DFT results

Q: What does LDA give for ordered LiTa$_{0.5}$Nb$_{0.5}$O$_3$ in P4/m, tetragonal?
A: The harmonic average of the effective mass of holes over crystal directions is 1.743 m0.

Q: What does PBE+D3 give for ordered Cd$_{0.5}$Zn$_{0.5}$S in P$\bar{4}$m2, tetragonal?
A: The harmonic average of the effective mass of holes over crystal directions is 0.320 m0.

Q: What does PBEsol give for NaOH in R3m, rhombohedral (remark: doubtful)?
A: The harmonic average of the effective mass of holes over crystal directions is 1.363 m0.

Q: What does PBE give for Pb3Ge3WO12 in R3 (+2% biaxial strain in the (0001) plane) (remark: doubtful)?
A: The harmonic average of the effective mass of holes over crystal directions is 3.663 m0.

Q: What does WC give for oldhamite (CaS) ((001) biaxial strain, ε$_∥$ = +1.5%, ε$_⊥$ = 0)?
A: The harmonic average of the effective mass of holes over crystal directions is 0.497 m0.

Q: What does PBE give for a sheet of Ge4SSeTe2 (+2% biaxial strain in its plane)?
A: The harmonic average of the effective mass of holes over crystal directions is 0.260 m0.

Q: What does PBEsol give for HfZnCu$_2$Se$_4$ in I$\bar{4}$2m, tetragonal (at 4 GPa) (remark: doubtful)?
A: The harmonic average of the effective mass of holes over crystal directions is 1.063 m0.

Q: What does PW91 give for Li$_4$AsH in I4$_1$/a, tetragonal?
A: The harmonic average of the effective mass of holes over crystal directions is 0.999 m0.

Q: What does PBE give for MgSn5O6 in Cm?
A: The harmonic average of the effective mass of holes over crystal directions is 1.060 m0.

Q: What does PBEsol+D3 give for diamond (C) (under biaxial strain of -0.5% in the (001) plane)?
A: The harmonic average of the effective mass of holes over crystal directions is 0.344 m0.
In experiments on unstrained C (diamond, Fd-3m), the hole mass is 0.75 m_e (300 K, density-of-states).

Task: estimate the r²SCAN result for Pb$_7$S$_6$Se in C2/m, monoclinic (remark: doubtful).
Answer: harmonic average of the effective mass of holes over crystal directions 0.148 m0

Q: What does SCAN give for LuBiAl2O6 in R3?
A: The harmonic average of the effective mass of holes over crystal directions is 1.630 m0.

Task: estimate the r2SCAN+D3(BJ) result for ordered GaTe$_{0.25}$Se$_{0.375}$S$_{0.375}$ in Cm, monoclinic.
Answer: harmonic average of the effective mass of holes over crystal directions 0.389 m0

Task: estimate the PBEsol result for ordered GeSe$_{0.5}$Te$_{0.5}$ in P3m1, trigonal (remark: doubtful).
Answer: harmonic average of the effective mass of holes over crystal directions 0.092 m0

Task: estimate the r²SCAN result for ordered SnZr$_{0.5}$Ti$_{0.5}$O$_3$ in P4/mmm, tetragonal.
Answer: harmonic average of the effective mass of holes over crystal directions 0.374 m0

Task: estimate the r²SCAN result for GaCaGeH in P3m1, trigonal (under biaxial strain of +2% in the (0001) plane).
Answer: harmonic average of the effective mass of holes over crystal directions 0.224 m0, strain energy 7.289 meV/atom and average in-plane normal stress (+ tensile, − compressive) 3.374 GPa

Q: What does PBEsol give for ordered Sc$_{0.125}$Ga$_{0.125}$Al$_{0.75}$N in C2/m, monoclinic?
A: The harmonic average of the effective mass of holes over crystal directions is 0.530 m0.

Q: What does PBE give for InAl3P4 in R3m (-0.75% biaxial strain in the (10-10) plane)?
A: The harmonic average of the effective mass of holes over crystal directions is 0.357 m0, the strain energy is 1.216 meV/atom and the average in-plane normal stress (+ tensile, − compressive) is -1.162 GPa.

Task: estimate the GLLB-SC result for Al$_2$GaN$_3$ in P6$_3$mc, hexagonal ([1$\bar{1}$00], [0001] shear strain component = +5.4%).
Answer: harmonic average of the effective mass of holes over crystal directions 0.768 m0

Q: What does rev-vdW-DF2 give for SnBaO$_2$ in P4mm, tetragonal (remark: doubtful)?
A: The harmonic average of the effective mass of holes over crystal directions is 0.868 m0.

Task: estimate the LDA result for MgGaAlSe4 in I-4 (at 4 GPa).
Answer: harmonic average of the effective mass of holes over crystal directions 0.379 m0

Task: estimate the r²SCAN result for a sheet of InGaSSe (-0.5% biaxial strain in its plane).
Answer: harmonic average of the effective mass of holes over crystal directions 0.302 m0, strain energy 0.505 meV/atom and avg. in-plane σ$_{2D}$ (tension > 0) -0.453 N/m

Task: estimate the r2SCAN+D3(BJ) result for Cd$_6$Se$_5$Te in R3, rhombohedral (uniaxially strained by +1% along [0001]).
Answer: harmonic average of the effective mass of holes over crystal directions 0.269 m0

Q: What does PBEsol give for Ga5Al3P4As4 in R3m?
A: The harmonic average of the effective mass of holes over crystal directions is 0.213 m0.